CuGa3As2Se2 (No. 115), pressure: 3 GPa
functional: HSE
theoretical band gap: 1.15 eV